PBEsol run on ordered AlSe0.5S0.5, 2D form (remark: doubtful) finished: IP = 6.09 eV
HSE06 run on Ge2SbScSe5, 2D form (remark: doubtful) finished: IP = 4.93 eV
HSE06 run on YI3, 2D form finished: IP = 7.31 eV
PBEsol run on GaTe, 2D form, +0.75% equibiaxial in-plane strain finished: IP = 5.33 eV